First-principles data

## solid Zr(C13H19)(C7H7) (C13H19 has SMILES C=C(C)[CH-]C1=CCC2CC1C2(C)C, C7H7 has SMILES C1=CC=C[CH-]C=C1), molecular crystal, space group P212121, 4 formula units per primitive cell
rev-vdW-DF2 results
average Zr–C bond length: 2.438 Å
shortest H···H contact between neighboring molecules: 2.14 Å
smallest intermolecular C–H separation: 2.72 Å
shortest C···C contact between neighboring molecules: 3.44 Å
smallest intermolecular Zr–C separation: 4.29 Å